Computed values

DFT (PBEsol) gives Ti$_{2}$Co$_{3}$Ir (R$\bar{3}$m, #166) a volume of 12.6 Å³/atom.
hybrid DFT (HSE06) gives manganese telluride (P6$_{3}$/mmc, #194) (remark: not the ground state) a net moment of 2.31 μB/atom.
DFT (PBEsol) gives Sn$_{2}$BiAsSe$_{5}$ (Cmc2$_{1}$, #36) a volume of 27.2 Å³/atom.
hybrid DFT (HSE06) gives Cs$_{2}$BaSrTe$_{2}$F$_{2}$ (P4mm, #99) a lattice constant a of 4.972 Å, a lattice constant c of 10.77 Å, a density of 4.888 g/cm³, a mean distance to the nearest neighbour of 3.107 Å, a shortest distance from Ba to its first shell of neighbours of 2.710 Å and a longest distance from Ba to its first shell of neighbours of 2.710 Å.